First-principles data

crystal  space group  case  method  remark  result
amorphous In-Ga-Zn oxide (In:Ga:Zn = 3:1:2)  -  In atom (with a share of the trapped electrons; neighbours O at 2.19, 2.19 and 2.23 Å; H at 2.33 Å; nearest metal In at 3.02 Å; 2.1 Å from the defect) at an O vacancy holding one H (charge -1; as H on metal; the missing O was bonded to 2 In, 1 Ga and 1 Zn; nearest metals Zn at 1.9 Å, Ga at 2.0 Å, In at 2.1 Å, In at 2.4 Å and Ga at 3.4 Å)  LAK on r2SCAN geometries  such values missed their lab check, which had only other elements; a learned potential made the glass; it may ionize in a larger cell; metals trap two of the electrons, and in HSE06 such forms are almost never as stable as charge +1; the sign means little, as η is near 1  quadrupole coupling C_Q of ¹¹⁵In 148 MHz; field-gradient asymmetry η 0.97
gallium arsenide (GaAs)  F-43m  ordered substitutional alloy with C occupying 1/8 of the Ga sites, neutral Ga7CAs8 cell of symmetry F-43m, in tension along [111], other stresses relaxed  HSE06 on r2SCAN geometries  not checked against measurements; a rough estimate, from a coarse k-mesh; the structure may change to another form before the highest stress; the functionals may not fail in the same way; earlier instabilities weren't tested  ideal tensile strength (estimated at r2SCAN's peak strain) 10.1 GPa
metathesis reaction Ti(CH3)Cl3 + Si2H6 → TiHCl3 + CH3SiH2SiH3 in the gas phase  -  -  transition-state theory with Eckart tunneling on r2SCAN-D4//ωB97X-D3(BJ)  not checked against measurements  log10 of the rate constant in cm³ molecule⁻¹ s⁻¹ (100 °C, high-pressure limit) -30.4; log10 of the rate constant in cm³ molecule⁻¹ s⁻¹ (200 °C, high-pressure limit) -27.2; log10 of the rate constant in cm³ molecule⁻¹ s⁻¹ (300 °C, high-pressure limit) -25.1; log10 of the rate constant in cm³ molecule⁻¹ s⁻¹ (400 °C, high-pressure limit) -23.7
substitutional Sn at a lattice site 2.3 Å below the stepped Mo(321) surface  -  -  RPBE on rescaled rev-vdW-DF2 geometries  the same calculation in rev-vdW-DF2 missed its lab check on pure metals  substitution energy (Sn taken from solid α-Sn, Mo returned to solid Mo) 1.05 eV; segregation energy (from the like site 4.0 Å deep, negative if this site is favored) 0.22 eV
clean Pt(111)  -  reaction Ru(tmm)(CO)3 → C7H5O3Ru* + H* (by C-H scission; Ru(tmm)(CO)3 = tricarbonyl(trimethylenemethane)ruthenium) at a full inhibitor layer of ethanol (bound by EtOH → C2H5O* + ½ H2; 4.2 per nm²), 1.67 nm² cell, gas at 10 Pa  transition-state theory on r2SCAN+rVV10  not checked against measurements; the reference layer relaxed to a lower form; with estimated vibrations  log10 of the prefactor of the reaction from the adsorbed state in s⁻¹ (250 °C) 11.8; log10 of the rate constant of the reaction from the adsorbed state in s⁻¹ (250 °C) -4.7
asymmetric 61.9° grain boundary (1 -5 5)/(-7 -1 1) (Σ17) in L12 Zr3Al  -  -  DFT-r2SCAN  may depend on the cell's size  excess volume per area 0.17 Å; shortest Al-Al distance 3.82 Å; shortest Al-Zr distance 2.76 Å; shortest Zr-Zr distance 2.85 Å
amorphous In-Ga-Zn oxide (In:Ga:Zn = 4:1:1)  -  In atom (bonded to 6 O; 3.78 Å from the defect) (the higher in coupling of 2 such) at an O vacancy holding two H (charge +2; as one H on metal and a hydroxyl; the missing O was bonded to 2 In, 1 Ga and 1 Zn; nearest metals In at 1.6 Å, Ga at 2.4 Å, In at 2.5 Å, Zn at 2.8 Å and In at 3.7 Å)  HSE06 on r2SCAN geometries  such values missed their lab check, which had only other elements; a learned potential made the glass  quadrupole coupling C_Q of ¹¹⁵In 369 MHz
ring fragment cyclo[C(CCH3)CHCHCHCH] adsorbed on the Si-terminated CoSi2(111) facet  -  -  RPBE//rev-vdW-DF2  the same calculation in rev-vdW-DF2 missed its lab check  formation energy (against CH4(g) and H2(g)) 9.53 eV
neutral Zn atom interacting with a neutral Re atom in vacuum  -  lowest electronic state found, relative to the separate atoms  scalar-relativistic LDA  not checked against measurements  interaction energy (0.35 Å apart) 7858.3 eV; interaction energy (0.4 Å apart) 5307.2 eV; interaction energy (0.45 Å apart) 3716.0 eV; interaction energy (0.5 Å apart) 2668.7 eV; interaction energy (0.6 Å apart) 1415.1 eV; interaction energy (0.7 Å apart) 767.2 eV
a-InGaZnO4 at a low density of 5.24 g/cm³  -  Zn atom (neighbours O at 1.93, 1.98 and 2.08 Å; H at 1.60 Å; nearest metal Ga at 2.94 Å; 1.6 Å from the defect) at interstitial H (charge -1; as H on metal; nearest metals Zn at 1.6 Å, Zn at 1.7 Å, Ga at 2.7 Å, Zn at 3.1 Å and In at 3.1 Å)  LAK ΔSCF on r2SCAN geometries  not checked against measurements; a learned potential made the glass; usually not the lowest form at this charge; without the cell's charged background, about 0.2 eV higher per unit of positive charge  core-level Zn 2p binding-energy shift (relative to its element's mean in the defect-free film) -0.44 eV
metathesis reaction MoF6 + SiH(CH3)3 → MoHF5 + SiF(CH3)3 in the gas phase  -  -  CCSD(T)//ωB97X-D3(BJ)  not checked against measurements  reaction enthalpy at 298 K -45.0 kJ/mol
Ru adatom on Ru(0001) at a B step with a triangular microfacet and Ag at every third edge site  -  -  DFT-PBEsol  the same calculation in r2SCAN+rVV10 missed its lab check on barriers; the adatom is metastable, as it's lower once it enters or rearranges the surface; functionals disagree on its spin; the added element's arrangement is assumed  hopping barrier on the upper terrace 0.847 eV; hopping barrier along the step's foot 1.114 eV; barrier for descending the step by a hop, from its upper edge 1.043 eV; Ehrlich-Schwoebel barrier by a hop (descent saddle less terrace saddle) 0.383 eV; barrier for descending the step by exchange, from its upper edge 0.633 eV; Ehrlich-Schwoebel barrier by exchange (descent saddle less terrace saddle) -0.028 eV